DFT results

* Sc4Si3GeO14 in #6: MACE-MPA-0 (machine-learned potential) formation energy -3.10 eV/atom
* Zr2AgAl in #25: r2SCAN meta-GGA volume 19.6 Å³/atom
* Hf3CB2 in #139: SevenNet-l3i5 (machine-learned potential) volume 13.6 Å³/atom
* HgZn3S2Se2 in #6, uniaxial [100] strain of +1%: MACE-MPA-0 (machine-learned potential) (remark: without LO-TO splitting) highest zone-center phonon frequency 289 cm-1
* ScCuNiSn in F-43m, on the lattice of ScPtNiSn: r2SCAN meta-GGA net magnetic moment 0.00 μB/atom
* KNaTeBr6 in #149, uniaxial [11-20] strain of +1%: r2SCAN meta-GGA energy relative to the unstrained cell 0.111 meV/atom, uniaxial stress, positive in tension 0.098 GPa
* YAlOSe2 in #129: r2SCAN meta-GGA calculated smallest direct gap 1.694 eV
* Bi2SbS in R-3m: r2SCAN meta-GGA (remark: without LO-TO splitting) highest zone-center phonon frequency 164 cm-1